Calculated properties

Calculations on an O atom (neighbours Ga at 1.84 Å (which has 4 O), Zn at 1.93 Å (4 O), In at 2.15 Å (5 O)) in amorphous multicomponent oxide with In, Ga and Zn cations in a mole ratio of 1:3:2 (defect-free, melt-quenched sample 6, broadened by 1 eV, energy scale aligned to the experimental peak of ZnO) with r²SCAN with half a core hole (remark: such values missed their lab check; a learned potential made the glass) yield an onset of the O K-edge absorption (where the cross-section reaches 0.25 Mb) of 531.72 eV, a centroid of the O K-edge absorption (over 528 to 548 eV) of 538.74 eV, a peak energy of the O K-edge absorption (1st of 3 peaks) of 535.2 eV, a peak energy of the O K-edge absorption (2nd of 3 peaks) of 540.8 eV and a peak energy of the O K-edge absorption (3rd of 3 peaks) of 545.3 eV. Calculations on a Si dangling bond (backed by three Si) with added S near the interface of SiO2 on Si0.75Ge0.25(001) strained to Si (0.8 Å into the Si0.75Ge0.25 from interface 2) with HSE06 (remark: one site in one model; the passivant also bonds to other atoms; its depth differs with its charge) yield a net spin moment (charge state -1) of 0.00 μB, a length of the S atom's shortest bond, to Si (charge state -1) of 2.041 Å and an intrinsic atomic orbital (IAO) charge of the S atom (charge state -1) of -0.52 e. With DD-PBE0 on HSE06 geometries, we obtain for C_O-Mg_Hf in ordered Hf0.5Zr0.5O2 [Pc] (ferroelectric orthorhombic phase with alternating (001) planes of Hf and Zr, q = +1, S = 1/2, at the O site neighboring 2 Hf and 1 Zr at 2.11 Å on average, near-C1 symmetry) (remark: this charge is never the stable one) a net spin on all the C atoms of 0.56 electrons, a net spin on all the Hf atoms of 0.06 electrons, a net spin on all the Mg atoms of 0.02 electrons, a net spin on all the O atoms of 0.30 electrons and a net spin on all the Zr atoms of 0.06 electrons. With r²SCAN ΔSCF on r²SCAN+rVV10 geometries, we obtain for a Br atom (in Br2HOSn; bonded to Sn; one of 2 alike) of the adsorbed product of the step O-SnBr3* + H2O → O-SnBr2(OH)* + HBr (earlier: SnBr4 binds at O-H and loses Br as HBr) on amorphous InGaZnO4 with 6.9 OH per nm² (coverage 0.86 per nm²) (remark: its lab check passed, but had no case like this; one small patch, and a learned potential made the glass; the surface is metastable, as it has a lower form; the product may have lower forms) a core-level Br 3d5/2 binding energy (from the vacuum level of the adsorbate-free surface, calibrated to one measured line) of 73.78 eV. Calculations on the first transition state for Ge-Si bond cleavage by F⁻ in the SiGe cluster model GeH2F-SiH3 in water (3 further explicit waters, etchant at 1 mol/L, direct path with no adduct; at this point: Ge-F forms, Ge-O forms and Ge-Si breaks) with B3LYP-D4/C-PCM yield a Ge-Si distance (bond to the leaving group) of 3.283 Å and a magnitude of the imaginary frequency of 90 cm-1. With r2SCAN, we obtain for Mo_W-H_i in 2H-WS2 (2H polytype, at the measured lattice, charge -1, Cs symmetry, local vibrational mode: the 2nd highest of 4, a bend or wag of H across its bond to S) an isotope shift of the harmonic wavenumber (D in place of the defect's H) of -234.9 cm-1, a harmonic H/D wavenumber ratio (D in place of the defect's H) of 1.395 and an isotope shift of the harmonic wavenumber (³⁴S in place of ³²S at an S 1.45 Å from the defect's H) of -0.5 cm-1. With PBE0-D3(BJ)/SMD//B3LYP-D4, we obtain for HF-induced cleavage of the Si-C bond of SiF3-C6H5 in water (cluster model of an as-deposited or plasma-treated low-k film) (associative pathway, 3 additional explicit waters, etchant concentration 1 mol/L) (remark: this method missed its lab check) a Gibbs energy of the reactant complex relative to the separated reactants (25 °C) of 24.2 kJ/mol, a Gibbs energy of the first transition state relative to the separated reactants (Si-F forms and H transfer, 25 °C) of 35.5 kJ/mol, a Gibbs energy of the intermediate relative to the separated reactants (adduct, 25 °C) of 12.8 kJ/mol, a Gibbs energy of the second transition state relative to the separated reactants (Si-C breaks and 2 H transfers, 25 °C) of 109.5 kJ/mol and a Gibbs energy of the product complex relative to the separated reactants (25 °C) of -79.3 kJ/mol. Calculations on C_B-Mg_B in c-BN (most stable geometry for each charge state) with DD-r²SCAN (remark: not checked against measurements) yield a relaxation volume (charge +1, Fermi level at the valence band top) of 8.4 Å³, a relaxation volume (charge +1, Fermi level at the conduction band bottom) of 9.0 Å³, a slope of the formation energy with tensile biaxial strain in the (001) plane (charge +1, Fermi level at the valence band top, minimum over orientations) of -377 meV/%, a slope of the formation energy with tensile biaxial strain in the (001) plane (charge +1, Fermi level at the valence band top, maximum over orientations) of -318 meV/%, a slope of the formation energy with tensile strain under uniaxial stress along [110] (charge +1, Fermi level at the valence band top, minimum over orientations) of -197 meV/% and a slope of the formation energy with tensile strain under uniaxial stress along [110] (charge +1, Fermi level at the valence band top, maximum over orientations) of -149 meV/%. With r2SCAN, we obtain for Y_La-O_i in hexagonal La2O3 (defect charge +2, O site with CN = 4, host d(O–La) = 2.37–2.45 Å) (remark: such values missed their lab check) an initial-state O 1s binding-energy shift from the perfect crystal (mean over 2 atoms 1.4 Å from the defect's centre) of 2.69 eV, an initial-state O 1s binding-energy shift from the perfect crystal (one atom 2.7 Å from the defect's centre) of 0.31 eV, an initial-state O 1s binding-energy shift from the perfect crystal (mean over 2 atoms 2.8 Å from the defect's centre) of 2.88 eV, an initial-state O 1s binding-energy shift from the perfect crystal (mean over 2 atoms 3.2 Å from the defect's centre) of 0.23 eV, an initial-state O 1s binding-energy shift from the perfect crystal (one atom 3.5 Å from the defect's centre, the lower in value of 2 sorts there) of 0.31 eV and an initial-state O 1s binding-energy shift from the perfect crystal (one atom 3.5 Å from the defect's centre, the higher in value of 2 sorts there) of 0.38 eV. With PBEsol on HSE06 geometries, we obtain for F_O-Ti_Ga in β-Ga2O3 (charge state +1, S = 1/2, at the O site coordinated by 3 Ga (mean bond length 1.91 Å) and the Ga site coordinated by 6 O (mean bond length 2.00 Å), approximately C1 symmetry) a net spin on all the F atoms of 0.02 electrons, a net spin on all the Ga atoms of 0.08 electrons, a net spin on all the O atoms of 0.12 electrons and a net spin on all the Ti atoms of 0.77 electrons. With HSE06 on r²SCAN geometries, we obtain for an O atom (bonded to 2 In and 2 Zn; 2.59 Å from the defect) at an O vacancy with one H 3.4 Å away (charge -1; as H on metal; the missing O was bonded to 4 Zn; the metals nearest to the vacant site are In at 1.8 Å, Zn at 1.9 Å, Zn at 1.9 Å, Zn at 2.7 Å and Zn at 3.1 Å) in amorphous In-Zn oxide (In:Zn = 1:3) (remark: such values missed their lab check; a learned potential made the glass; it may ionize in a larger cell; metals trap two of the electrons, and in HSE06 such forms are almost never as stable as charge +1; the sign means little, as η is near 1) a quadrupole coupling C_Q of ¹⁷O of -2.86 MHz. With harmonic transition-state theory on rev-vdW-DF2, we obtain for the reaction TiF4* → TiF3* + F* on Al-terminated γ-TiAl(110) precovered with 3.7 CH3CH(CH2)CH3 per nm² (simulation cell of 1.37 nm² in the surface plane) (remark: this method missed its lab check on clean surfaces' barriers; the surface itself rearranges; may include a further rebuilding of the surface; any barrier to entering the layer is left out; may be too fast, as any rise to the separated fragments isn't counted) a log10 of the reaction probability per collision from the gas (300 °C, if the layer doesn't block it) of 0.0. With r2SCAN, we obtain for an In atom (bonded to 5 O and 1 H; to 4 O without the defect; 1.89 Å from the defect) at an O vacancy holding two H (charge 0; as two H on metals; the missing O was bonded to 2 In and 2 Zn; nearest metals Zn at 2.1 Å, In at 2.3 Å, In at 2.5 Å, In at 3.0 Å and Zn at 3.3 Å) in amorphous indium zinc oxide with an atomic In:Zn ratio of 2:1 (remark: not checked against measurements; a learned potential made the glass; includes a lasting rearrangement of the glass; with the core hole its sign may differ) an initial-state In 1s binding-energy shift (relative to its element's mean in the defect-free film) of 0.06 eV and an initial-state In 1s binding-energy shift (relative to the same atom without the defect) of -0.23 eV. Calculations on a single H atom adsorbed on the distorted bare (100) surface of cubic TaN with transition-state theory on r²SCAN+rVV10 with rev-vdW-DF2's prefactor (remark: this method missed its lab check on barriers; the program warned about an electronic state; the slab's magnetism may be an artefact; a soft, vacancy-free slab, unlike the real crystal) yield a rate per path of hopping in the second easiest direction (25 °C) of 3.9 s⁻¹, a rate per path of hopping in the second easiest direction (100 °C) of 1300 s⁻¹, a rate per path of hopping in the second easiest direction (250 °C) of 940000 s⁻¹ and a rate per path of hopping in the second easiest direction (400 °C) of 3.7e+07 s⁻¹. With ωB97X-D3(BJ), we obtain for gaseous CrO2(N(CH3)2)Cl a dipole moment of 5.38 D. With r2SCAN, we obtain for an O atom (bonded to 2 Ga and 1 Zn at 1.85 to 2.02 Å) in amorphous gallium zinc oxide with an atomic Ga:Zn ratio of 5:1 (defect-free quenched configuration #8) (remark: such values missed their lab check; a learned potential made the glass) a quadrupole coupling C_Q of ¹⁷O of 5.55 MHz and a field-gradient asymmetry η of 0.34. With r²SCAN+rVV10, we obtain for an F atom (bonded to C; one of 2 alike) of intact adsorbed CHF3 on am-HfO2 with a surface F concentration of 6.7 at./nm² (areal coverage of 0.84 per square nanometer) (remark: one small patch, and a learned potential made the glass; the surface is metastable, as it has a lower form) a bond length F-C of 1.32 Å and a height above the adsorbate-free surface's top heavy atom of 0.1 Å. With r²SCAN ΔSCF on r²SCAN+rVV10 geometries, we obtain for a surface Al atom (bonded to 3 N, and to C of the adsorbate; 0.1 Å above the adsorbate-free surface's top heavy atom) beside reacted AlEt3 (split into C4H10Al (on Al and N) and C2H5 (on Al)) on bare AlN(10-10) surface (areal coverage of 1.08 per square nanometer) (remark: its lab check passed, but had no case like this; its calibration, in a metal, may not carry over; other products may be lower) a core-level Al 2p3/2 binding energy (from the vacuum level of the adsorbate-free surface, calibrated to one measured line) of 77.51 eV. With harmonic transition-state theory on optB88-vdW//rev-vdW-DF2, we obtain for the surface reaction HCOOH* → HCO* + OH* on Ru(10-15) precovered with 1.8 (Cp)/nm² (simulation cell of 1.69 nm² in the surface plane) (remark: the same calculation in rev-vdW-DF2 missed its lab check on clean surfaces' barriers; any barrier to entering the layer is left out) a log10 of the reaction probability per collision from the gas (300 °C, if the layer doesn't block it) of 0.0. Calculations on the Fe_N defect in MoN [Pnma] with PBEsol on r²SCAN geometries (remark: not checked against measurements; the perfect host can distort, which makes this less sure) yield a solution energy (against bulk Fe and N2) of 4.96 eV. With RPBE//rev-vdW-DF2, we obtain for the reaction Hf(MeCp)2(NH2)* → Hf(MeCp)(NH2)* + (MeCp)* on Hf/N-terminated HfN(100) (remark: this method puts whole depositions too far uphill) a reaction energy (each species adsorbed separately) of -0.74 eV. Calculations on the reaction Si-O + H2S → Si-SH + H-O of one molecule with one Si-O bond in amorphous Si2N2O (mean over 3 typical bonds) with r²SCAN+rVV10 (remark: barely checked against measurements; a learned potential made the glass; probably about 0.2 eV too low, to judge by coupled cluster on molecules; at some sites the attacked bond doesn't fully break; includes the molecule's move from another atom, where it may react more easily; at some sites a higher saddle may lie on the way) yield an activation barrier (from the molecule's lowest state beside the bond) of 2.27 eV. With r2SCAN, we obtain for an In atom (bonded to 5 O; to 4 O without the defect; 2.12 Å from the defect) at an O vacancy (charge +2; the missing O was bonded to 1 In and 2 Ga; nearest metals Ga at 2.1 Å, In at 2.1 Å, Ga at 2.6 Å, Ga at 3.0 Å and In at 3.5 Å) in amorphous multicomponent oxide with In, Ga and Zn cations in a mole ratio of 1:4:1 (remark: such values missed their lab check, which had only other elements; a learned potential made the glass) a quadrupole coupling C_Q of ¹¹⁵In of 110 MHz and a field-gradient asymmetry η of 0.59. With B3LYP-D4/C-PCM, we obtain for the third transition state in the aqueous oxidation of the Si-Si bond of Si(OH)3-SiH(SiH3)2 (a cluster model of silicon) by H2O2 (3 further explicit waters, etchant at 1 mol/L, multistep oxidation; at this point: Si-O forms, Si-Si breaks, O-O breaks and 2 H transfers) a Si-Si distance (bond to the leaving group) of 2.462 Å and a magnitude of the imaginary frequency of 459 cm-1.